Simulation summary

Q: What does r²SCAN+rVV10 give for the 180° domain wall on the (213̄0) plane in wurtzite MgS (an IDB* broken by a kink at every 2.5 cells, which steps forward by shifting these kinks along, with both directions across the polar axis strained by +3%)?
A: The mean Mg bond length inside a domain is 2.472 Å, the mean Mg bond length at the domain wall is 2.474 Å and the average Mg bond length in the activated state for wall propagation is 2.486 Å.

Task: estimate the PBEsol on r²SCAN geometries result for the CTB on (111) in palladium (space group No. 225) (remark: not checked against measurements).
Answer: fault energy per unit area 80.0 mJ/m²